Calculated properties

| Compound | Space group | Functional | Result |
|---|---|---|---|
| InSBr | Pmmn, no. 59 | r²SCAN+rVV10 | net magnetization 0.00 μB per atom |
| V4O3(PO4)2 | P-1, no. 2 | DFT (r2SCAN) | largest local moment 1.53 Bohr magnetons; saturation magnetisation μ_0M_s 0.00 T; E(lowest non-FM order) − E(FM) -2 meV per magnetic atom |
| FeAlMoO4 | Imma, no. 74 | r²SCAN+U | net magnetization 0.00 μB per atom |
| CsCu2VS4 | Pma2, no. 28 | hybrid DFT (HSE06) | calculated minimum direct energy gap 2.34 eV |